When a C atom (bonded to 2 H and 2 C; one of 2 alike) of intact adsorbed butanal on dehydrated a-SiO2 (strained, exposed Si sites, 1.4 free OH nm⁻²) (adsorbed at an areal density of 0.69/nm²) is calculated with r2SCAN ΔSCF on r2SCAN+rVV10 geometries (remark: its lab check passed, but had no case like this; one small patch, and a learned potential made the glass; the surface is metastable, as it has a lower form; at best metastable, as a reacted form is lower), the core-level C 1s binding energy (from the vacuum level of the adsorbate-free surface, calibrated to one measured line) is 291.91 eV.
When a rutile (001) TiO2/HfO2 SL (3 and 3 cation planes in turn, stress-free, space group Pm, the ideal rutile cell's axes a ≤ b, single domain at 0 K and fixed strain) is calculated with r2SCAN+rVV10 with PBEsol's Born charges and ε∞ (remark: this method missed its lab check; functionals give different space groups; the cell is polar, so this may be a frozen ferroelectric's response; undoped rutile TiO2 comes out much too soft), the lowest principal static permittivity is 59.1, the middle principal static permittivity is 63.0 and the highest principal static permittivity is 170.
We ran PBE0-D3(BJ)//ωB97X-D3(BJ) on the gas-phase ion-pair formation e⁻ + SiMe3(OAc) → SiMe2(OAc)⁺ + CH3⁻ + e⁻ (remark: not checked against measurements) and found that its thermochemical threshold energy at 0 K is 9.15 eV.
We ran rev-vdW-DF2//r2SCAN+rVV10 on the reaction AsH3(g) → AsH2* + H* (dissociative adsorption; AsH2 goes to the Ga atom and H to the P atom) at two bonded surface atoms (bare Ga and bare P) on clean In0.5Ga0.5P(110) (1.36 nm² cell) (remark: r2SCAN+rVV10 missed its lab check on barriers; one random arrangement of the alloy) and found that its activation barrier (from the adsorbed state) is 0.99 eV, its transition-state energy (relative to the separated reactants) is 0.47 eV and its reverse barrier is 1.32 eV.